crystal & symmetry & method & heat of formation [eV atom⁻¹] \\
\hline
Ru2GaV & P4/mmm & PBEsol & -0.39 \\